| Crystal | Space group | Method | Excess of the least direct gap over the band gap by DD-r2SCANH [eV] |
|---|---|---|---|
| CaHf3Se6Cl2 | R-3m | DD-r2SCANH with spin-orbit coupling | 0.82 |
| Be3MgKF9 | R3, No. 146 | DD-r2SCANH | 0.06 |
| Ba2NaIO6 | Fm-3m, No. 225 | DD-r2SCANH with spin-orbit coupling | 0.00 |
| LiKSiF6 | P6_3mc, No. 186 | DD-r2SCANH | 0.00 |
| AgCuRb2C4 | I4/mmm, No. 139 | DD-r2SCANH with spin-orbit coupling | 0.17 |
| BaZnC2O6 | P6_3/m, No. 176 | DD-r2SCANH with spin-orbit coupling | 0.07 |
| K2BaHfO4 | P2/c | DD-r2SCANH with spin-orbit coupling | 0.00 |
| LiRbGe2S5 | P222_1, No. 17 | DD-r2SCANH with spin-orbit coupling | 0.05 |
| NaBeAs | P4/nmm | DD-r2SCANH with spin-orbit coupling | 0.05 |
| Sc3SeI7 | P3m1, No. 156 | DD-r2SCANH with spin-orbit coupling | 0.01 |
| K3P | P63/mmc | DD-r2SCANH | 0.08 |
| La3AgSnS7 | P63 | DD-r2SCANH with spin-orbit coupling | 0.14 |
| ScNaS2 | Fd-3m, No. 227 | DD-r2SCANH | 0.00 |
| Ge2SiO6 | C2 | DD-r2SCANH with spin-orbit coupling | 0.09 |
| Ga3AsSe3 | Cm | DD-r2SCANH with spin-orbit coupling | 0.04 |
| B3O4F | Pna2_1, No. 33 | DD-r2SCANH | 0.00 |
| elpasolite cesium sodium lanthanum chloride | Fm-3m, No. 225 | DD-r2SCANH with spin-orbit coupling | 0.00 |
| SrSc2O4 | Pnma | DD-r2SCANH with spin-orbit coupling | 0.00 |
| Au2BaP4 | Fddd, No. 70 | DD-r2SCANH with spin-orbit coupling | 0.39 |
| BeBF5 | P2_12_12_1, No. 19 | DD-r2SCANH | 0.08 |
| beta-dipotassium ditelluride | - | DD-r2SCANH with spin-orbit coupling | 0.00 |
| HeCs2SiF6 | Fm-3m | DD-r2SCANH with spin-orbit coupling | 0.04 |
| liberite (lithium beryllium silicate) | - | DD-r2SCANH | 0.29 |
| beta-hafnium chloronitride | - | DD-r2SCANH with spin-orbit coupling | 0.46 |
| KF3 | R-3m, No. 166 | DD-r2SCANH | 0.00 |
| ZrZnLu2O6 | Cmc2_1, No. 36 | DD-r2SCANH with spin-orbit coupling | 0.00 |
| Li3Mg2ZnN3 | Imm2 | DD-r2SCANH with spin-orbit coupling | 0.00 |
| CdLaSbO | P4/nmm, No. 129 | DD-r2SCANH with spin-orbit coupling | 0.12 |
| CdBa2O2S | R3m, No. 160 | DD-r2SCANH with spin-orbit coupling | 0.07 |
| tripotassium hexafluoroaluminate (K3AlF6) | Fm-3m, No. 225 | DD-r2SCANH | 0.00 |
| cadmium tetraphosphide (CdP4) | P2_1/c, No. 14 | DD-r2SCANH with spin-orbit coupling | 0.19 |
| PTeO3F3 | Cc, No. 9 | DD-r2SCANH with spin-orbit coupling | 0.08 |